DFT results

crystal; space group; case; functional; remark; result
the Σ25 (710)[001] symmetric tilt grain boundary in fcc Ir; -; -; PBEsol + Landauer transport; the same calculation in r2SCAN missed its lab check; "specific resistance 0.428 fΩ m²; mean electron reflection probability 46.7 %; Landauer conductance per area 1.092 ×10¹⁵ S/m²"
gas-phase reaction Sc(NiPr2)3 → Sc(NiPr2)2 + NiPr2; -; -; a collision-limit estimate on ωB97M-V//PBE0-D3(BJ); not checked against measurements; "log10 of an upper bound on the high-pressure rate constant in s⁻¹ (200 °C) -20.2; log10 of an upper bound on the high-pressure rate constant in s⁻¹ (300 °C) -12.9; log10 of an upper bound on the high-pressure rate constant in s⁻¹ (400 °C) -7.8"
RuAl(110) (clean surface); -; "surface Ru atom (bonded to H, 6 Al and 4 Ru; level with the adsorbate-free surface's top heavy atom) beside reacted dicobalt hexacarbonyl tert-butylacetylene (split into C10H9Co2O4 (on Al and Ru), 2 × CO (on Ru) and H (on Ru)), surface concentration Γ = 1.00 nm⁻²"; RPBE ΔSCF on r2SCAN+rVV10 geometries; "its lab check passed, but had no case like this; its calibration, in a metal, may not carry over; other products may be lower"; core-level Ru 3d5/2 binding energy (from the Fermi level, calibrated to one measured line) 278.60 eV
a-HfO2 (6.7 OH/nm²); -; "surface Hf atom (bonded to 7 O; 2.6 Å below the adsorbate-free surface's top heavy atom) beside intact adsorbed Zr(NMe2)4, surface concentration Γ = 0.84 nm⁻²"; r2SCAN+rVV10; "one small patch, and a learned potential made the glass; at best metastable, as a reacted form is lower; a bond of the surface opens"; "shortest bond length Hf-O 1.99 Å; longest bond length Hf-O 2.51 Å"
gaseous TiF(NMe2); -; name: (dimethylamido)fluorotitanium; binary-encounter-Bethe (BEB) theory on Hartree-Fock orbitals with an ωB97M-V threshold; "not checked against measurements; Hartree-Fock's electronic state may differ from DFT's"; "total electron-impact ionization cross section at 8 eV 0.188 Å²; total electron-impact ionization cross section at 10 eV 0.532 Å²; total electron-impact ionization cross section at 12 eV 1.03 Å²; total electron-impact ionization cross section at 15 eV 1.93 Å²; total electron-impact ionization cross section at 20 eV 4.22 Å²; total electron-impact ionization cross section at 30 eV 7.85 Å²"
amorphous In-Ga-O with In:Ga = 3:1; -; O atom (bonded to 3 In and 1 Ga at 1.89 to 2.45 Å), defect-free, melt-quenched sample 4; r2SCAN; "such values missed their lab check; a learned potential made the glass"; "quadrupole coupling C_Q of ¹⁷O 3.71 MHz; field-gradient asymmetry η 0.14"
gas-phase ligand exchange MoH2Cp2 + BCl3 → MoHCp2Cl + BHCl2; -; -; ωB97M-V//ωB97X-D3(BJ); not checked against measurements; "reaction enthalpy at 298 K 13.1 kJ/mol; Gibbs energy of reaction at 100 °C and 1 bar 8.6 kJ/mol; Gibbs energy of reaction at 200 °C and 1 bar 7.8 kJ/mol; Gibbs energy of reaction at 300 °C and 1 bar 7.0 kJ/mol; Gibbs energy of reaction at 400 °C and 1 bar 6.3 kJ/mol"
RhSi; P213; randomly placed Si atoms on Rh sites, 6.2 per 100 lattice sites, or 12% of the Rh sites; r2SCAN on PBEsol geometries; "the lattice partly rebuilt itself on relaxing; a cell changed shape, which a film might not allow; not fully relaxed"; density of states at the Fermi level 0.29 states/(eV atom)
gas-phase reaction Mn(MeCp)(CO)3 → Mn(CO)3 + MeCp; -; -; a collision-limit estimate on PBE0-D3(BJ); "not checked against measurements; a ground state's spin is unsure"; "log10 of an upper bound on the high-pressure rate constant in s⁻¹ (200 °C) -25.0; log10 of an upper bound on the high-pressure rate constant in s⁻¹ (300 °C) -16.7; log10 of an upper bound on the high-pressure rate constant in s⁻¹ (400 °C) -10.9"
wurtzite ZnO; P63mc; Cu on Zn's site, charge 0, spin 1/2, about Cs symmetry, nucleus: Zn with 4 O at 1.96 to 1.99 Å, 3.17 Å from the atom with the most spin; r2SCAN on HSE06 geometries; its structure isn't quite that of the measured centre; "quadrupole coupling eQVzz/h of ⁶⁷Zn -4.28 MHz; net spin on the atom (in its Voronoi cell) 0.003 electrons"
amorphous In-Ga-O with In:Ga = 1:1; -; metal with the most spin at an O vacancy (charge +1); HSE06 on r2SCAN geometries; "not checked against measurements; a learned potential made the glass; this method's Ga and In couplings were 30 to 70% too small in two measured radicals; the isotropic part lacks core polarization; such forms are almost never the stable ones; some sites may ionize in a larger cell; some sites aren't minima in HSE06"; "isotropic ⁶⁹Ga hyperfine coupling (mean over 14 sites where that is Ga) 1783 MHz; isotropic ⁶⁹Ga hyperfine coupling (lowest of 14 sites where that is Ga) 686 MHz; isotropic ⁶⁹Ga hyperfine coupling (highest of 14 sites where that is Ga) 3635 MHz; scatter (1σ) of the isotropic ⁶⁹Ga hyperfine coupling (over 14 sites where that is Ga) 825 MHz; isotropic ⁶⁹Ga hyperfine coupling (mean over the 11 sites where it's bonded to 3 O) 1882 MHz; isotropic ⁶⁹Ga hyperfine coupling (mean over the 3 sites where it's bonded to 4 O) 1421 MHz"
α-aluminum(III) oxide; R-3c; In-on-Al substitution (InAl), charge +1, spin 1/2, about C1 symmetry, nucleus: O with 3 Al at 1.86 to 2.06 Å and 1 In at 2.37 Å, with the most spin; PBEsol on HSE06 geometries; -; "isotropic ¹⁷O hyperfine coupling a -21.8 MHz; axial ¹⁷O hyperfine coupling b (A∥ = a + 2b) -57.2 MHz; quadrupole coupling eQVzz/h of ¹⁷O -5.85 MHz; net spin on the atom (in its Voronoi cell) 0.363 electrons"
gas-phase dissociation SnH2(NMe3)⁺ → SnH(NMe3)⁺ + H; -; -; ωB97M-V//ωB97X-D3(BJ); not checked against measurements; dissociation energy at 0 K 1.62 eV
bare (0001) surface of hexagonal La2O3; -; reaction La(OCH3)2* + CH3OH(g) → La(OCH3)3* + H* (on O) at a top La atom (originally bonded to 6 O), periodic surface cell, 1.20 nm² in area; HSE06-D3(BJ)//r2SCAN+rVV10; not checked against measurements; reaction energy of the ligand's uptake -1.62 eV
gas-phase dissociative ionization e⁻ + GaMe2(OEt) → GaMe2⁺ + OEt + 2 e⁻; -; -; r2SCAN-D4//ωB97X-D3(BJ); "not checked against measurements; a structure keeps a stray imaginary mode"; thermochemical threshold energy at 0 K 9.84 eV
a 2-atom Co cluster on bare InP(110); -; lowest form found, including any reaction with the surface; r2SCAN+rVV10; "this method missed its lab check; an atom lies within the surface; it reacts with the surface, and a lower structure may well be missing; the reference is hcp Co, though this method puts fcc lower"; energy per atom relative to the bulk metal 1.15 eV
amorphous InGaZnO4 (cooled at 3 K/ps); -; "In atom (neighbours O at 2.05, 2.10, 2.15, 2.17 and 2.37 Å; nearest metal Ga at 3.03 Å; 4.1 Å from the defect) at an O vacancy holding one H (charge 0; as H on metal; the missing O was bonded to 1 In, 1 Ga and 1 Zn; nearest metals Zn at 1.7 Å, In at 2.0 Å, Ga at 2.4 Å, Ga at 3.4 Å and Ga at 3.6 Å)"; HSE06 on r2SCAN geometries; "a learned potential made the glass; this form is never the stable one in HSE06"; "net s spin on the atom (in its PAW sphere) 0.001 electrons; net p spin on the atom (in its PAW sphere) -0.001 electrons; net d spin on the atom (in its PAW sphere) 0.000 electrons"
clean (0001) facet of Ru; -; "HfCl4 adsorbed on a full inhibitor layer of benzotriazole (bound by benzotriazole → C6H5N3*; 1.9 per nm²), less one molecule per cell,, 1.57 nm² supercell, gas pressure 10 Pa"; transition-state theory on rev-vdW-DF2//r2SCAN+rVV10; "not checked against measurements; with estimated vibrations"; log10 of the equilibrium fractional coverage by the intact molecule, ignoring reactions (250 °C) 0.0
Y-W co-doped m-ZrO2 (P21/c), 12.5 cat% Y and 6.25 cat% W; -; 0 GPa, Zr26Y4W2O64 quasirandom supercell, single configuration; HSE06; not checked against measurements; mean optical permittivity 4.50
chlorine-passivated Si(100)-2×1 surface with a single Cl on every dimer atom; -; "surface Cl atom (bonded to Sn of the adsorbate; 2.9 Å above the adsorbate-free surface's top heavy atom) beside reacted Sn(NMe2)4 (split into C4H12Cl2N2Sn (with Cl2 from the slab, with no bond to the surface) and 2 × C2H6N (on Si)), surface concentration Γ = 0.85 nm⁻²"; r2SCAN ΔSCF on r2SCAN+rVV10 geometries; "its lab check passed, but had no case like this; other products may be lower"; core-level Cl 2p3/2 binding energy (from the vacuum level of the adsorbate-free surface, calibrated to one measured line) 203.74 eV
Sn2 cluster adsorbed on graphene; -; most favorable lying-down configuration; r2SCAN+rVV10; -; "shortest Sn-Sn distance within the cluster 2.76 Å; shortest distance to a surface C atom 3.52 Å; net Bader charge on the cluster 0.06 e; net Hirshfeld spin moment on the cluster 1.8 μB; adhesion energy against the free cluster frozen in this shape (positive if bound) 0.39 eV"
perovskite-type LaScO3; -; (001) layer biaxially strained by -1%, P21/m space group, pseudocubic a axis no longer than b; PBEsol on r2SCAN+rVV10 geometries; this method missed its lab check; "optical permittivity along a 5.14; optical permittivity along b 5.00; optical permittivity along c 5.14"
β-Si3N4; P63/m; As on Si's site, net spin 1 μB at charge 0 and 0 μB at charge -1, in a metastable form at charge -1; DD-r2SCAN; "one charge is never the lowest (negative U); one vibration describes it poorly; such values missed their lab check"; "Huang Rhys factor (charge 0, from the geometry of charge -1) 36; effective phonon energy (charge 0, along the 0/-1 configuration coordinate) 37 meV; Huang Rhys factor (charge -1, from the geometry of charge 0) 34; effective phonon energy (charge -1, along the 0/-1 configuration coordinate) 36 meV; emission width at 0 K (electron capture at charge 0) 0.48 eV; emission width at 0 K (hole capture at charge -1) 0.57 eV"
loss of Cl⁻ from GeCl3Br on gas-phase electron attachment to leave neutral GeCl2Br; -; -; PBE0-D3(BJ)//ωB97X-D3(BJ); not checked against measurements; thermochemical threshold energy at 0 K 0.14 eV